PBE predicts that BaSrTi2O6 (R3m) (-0.8% biaxial strain in the (0001) plane) has a lattice constant a of 5.619 Å, a lattice constant c of 14.01 Å, a density of 5.420 g/cm³, a mean distance to the nearest neighbour of 2.056 Å, a shortest distance from Ti to its first shell of neighbours of 1.884 Å and a longest distance from Ti to its first shell of neighbours of 1.886 Å.